Calculated properties

Crystal, Space group, Functional, Average Bi-site bond length (4 nearest neighbors) [Å]
Ba3Bi2P4, C2/c, r2SCAN, 2.884
BaMnBi2O8, "C2/m, no. 12", HSE06, 2.000
ordered In0.5AlGa0.5AsBi, "Cm, no. 8", r2SCAN, 2.741
BiAlPAs, "Cm, no. 8", r2SCAN, 2.895
CdBiP, C2, r2SCAN, 2.927
La6BiSbO6, "Cm, no. 8", HSE06, 3.413